Simulation summary

At the HSE06 on r²SCAN geometries level, an H atom (neighbours Zn at 1.69 Å (which has 4 O), In at 1.94 Å (5 O); nearest O at 2.39 and 2.48 Å) at an O vacancy holding one H (charge 0; as H on metal; the missing O was bonded to 1 In, 1 Ga and 1 Zn; nearest metals Zn at 1.7 Å, In at 2.1 Å, Ga at 2.5 Å, Zn at 3.2 Å and Zn at 3.5 Å) in a-InGaZnO₄ (cooling rate 270 K/ps) (remark: not checked against measurements; a learned potential made the glass; this form is never the stable one in HSE06) shows a ¹H isotropic hyperfine coupling constant of 6.8 MHz, a ¹H hyperfine coupling tensor principal component (smallest in magnitude) of 5.9 MHz, a principal value of A(¹H) with the second-largest magnitude of 6.0 MHz and a ¹H HFCC (largest-magnitude principal component) of 8.6 MHz.
At the r2SCAN meta-GGA level, an H atom (neighbours Zn at 1.75 Å (which has 4 O), Zn at 1.90 Å (4 O); nearest O at 2.20 and 2.38 Å) with the most spin in its sphere at interstitial H (charge 0; as H on metal; nearest metals Zn at 1.7 Å, Zn at 1.9 Å, In at 2.7 Å, Ga at 3.1 Å and In at 3.3 Å) in amorphous mixed oxide of indium, gallium and zinc in the atomic proportions 3:1:2 (remark: a learned potential made the glass; the structure isn't a minimum in HSE06; this form is never the stable one in HSE06) shows a ¹H isotropic hyperfine coupling constant of 824 MHz, a ¹H hyperfine coupling tensor principal component (smallest in magnitude) of 821 MHz, a principal value of A(¹H) with the second-largest magnitude of 824 MHz and a ¹H HFCC (largest-magnitude principal component) of 826 MHz.
At the LAK on r²SCAN geometries level, an H atom (neighbours Ga at 2.18 Å (which has 4 O); nearest O at 2.46 and 2.51 Å) with the most spin in its sphere at interstitial H (charge 0; as H on metal; nearest metals Ga at 2.2 Å, Ga at 2.9 Å, In at 3.1 Å, Ga at 3.3 Å and Ga at 3.3 Å) in a-InGaO (In:Ga = 1:5) (remark: a learned potential made the glass; the structure isn't a minimum in HSE06; this form is never the stable one in HSE06) shows a ¹H isotropic hyperfine coupling constant of 1327 MHz, a ¹H hyperfine coupling tensor principal component (smallest in magnitude) of 1322 MHz, a principal value of A(¹H) with the second-largest magnitude of 1325 MHz and a ¹H HFCC (largest-magnitude principal component) of 1333 MHz.
At the HSE06 on r²SCAN geometries level, an H atom (neighbours Zn at 1.63 Å (which has 3 O), Zn at 1.86 Å (3 O), In at 2.30 Å (5 O); nearest O at 2.76 and 2.89 Å; H at 1.98 Å) at an O vacancy holding two H (charge +1; as two H on metals; the missing O was bonded to 1 In and 3 Zn; nearest metals Zn at 1.9 Å, Zn at 2.1 Å, Zn at 2.2 Å, In at 2.4 Å and Zn at 3.0 Å) in a-InZnO (In:Zn = 1:3) (remark: a learned potential made the glass; the structure isn't a minimum in HSE06; this form is never the stable one in HSE06) shows a ¹H isotropic hyperfine coupling constant of 253 MHz, a ¹H hyperfine coupling tensor principal component (smallest in magnitude) of 250 MHz, a principal value of A(¹H) with the second-largest magnitude of 251 MHz and a ¹H HFCC (largest-magnitude principal component) of 257 MHz.
At the LAK on r²SCAN geometries level, an H atom (neighbours Ga at 1.55 Å (which has 3 O), Ga at 2.18 Å (3 O); nearest O at 2.46 and 2.74 Å) at an O vacancy holding one H (charge 0; as H on metal; the missing O was bonded to 3 Ga; nearest metals Ga at 1.7 Å, Ga at 1.8 Å, Ga at 2.0 Å, Ga at 3.2 Å and Ga at 3.5 Å) in amorphous Ga-Zn oxide (Ga:Zn = 5:1) (remark: not checked against measurements; a learned potential made the glass; this form is never the stable one in HSE06) shows a ¹H isotropic hyperfine coupling constant of 114 MHz, a ¹H hyperfine coupling tensor principal component (smallest in magnitude) of 107 MHz, a principal value of A(¹H) with the second-largest magnitude of 109 MHz and a ¹H HFCC (largest-magnitude principal component) of 125 MHz.
At the HSE06 on r²SCAN geometries level, an H atom (neighbours In at 1.78 Å (which has 4 O), Zn at 1.89 Å (3 O); nearest O at 2.44 and 2.50 Å) at an O vacancy holding one H (charge 0; as H on metal; the missing O was bonded to 2 In, 1 Ga and 1 Zn; nearest metals In at 1.9 Å, Zn at 2.0 Å, Ga at 2.6 Å, In at 2.6 Å and Zn at 3.0 Å) in amorphous mixed oxide of indium, gallium and zinc in the atomic proportions 1:3:6 (remark: not checked against measurements; a learned potential made the glass; this form is never the stable one in HSE06) shows a ¹H isotropic hyperfine coupling constant of 12.9 MHz, a ¹H hyperfine coupling tensor principal component (smallest in magnitude) of 11.8 MHz, a principal value of A(¹H) with the second-largest magnitude of 12.2 MHz and a ¹H HFCC (largest-magnitude principal component) of 14.7 MHz.
According to LAK on r²SCAN geometries, an H atom (neighbours Zn at 1.58 Å (which has 3 O), Zn at 1.71 Å (4 O); nearest O at 2.51 and 2.73 Å) at an O vacancy holding one H (charge 0; as H on metal; the missing O was bonded to 1 Ga and 2 Zn; nearest metals Zn at 1.5 Å, Zn at 2.1 Å, Ga at 2.7 Å, Ga at 3.0 Å and Ga at 3.4 Å) in a-GaZnO (Ga:Zn = 1:1) (remark: not checked against measurements; a learned potential made the glass; this form is never the stable one in HSE06) has a ¹H isotropic hyperfine coupling constant of 9.9 MHz, a ¹H hyperfine coupling tensor principal component (smallest in magnitude) of 8.7 MHz, a principal value of A(¹H) with the second-largest magnitude of 9.2 MHz and a ¹H HFCC (largest-magnitude principal component) of 11.8 MHz.
According to HSE06 on r²SCAN geometries, an H atom (neighbours Zn at 1.70 Å (which has 3 O), In at 2.02 Å (4 O), In at 2.32 Å (5 O); nearest O at 2.72 and 2.92 Å) at an O vacancy holding one H (charge 0; as H on metal; the missing O was bonded to 2 In and 1 Zn; nearest metals Zn at 1.8 Å, In at 2.1 Å, In at 2.3 Å, In at 3.4 Å and Zn at 3.4 Å) in amorphous mixed oxide of indium, gallium and zinc in the atomic proportions 2:1:3 (remark: not checked against measurements; a learned potential made the glass; it may ionize in a larger cell; this form is never the stable one in HSE06) has a ¹H isotropic hyperfine coupling constant of 91 MHz, a ¹H hyperfine coupling tensor principal component (smallest in magnitude) of 87.0 MHz, a principal value of A(¹H) with the second-largest magnitude of 88.0 MHz and a ¹H HFCC (largest-magnitude principal component) of 98.0 MHz.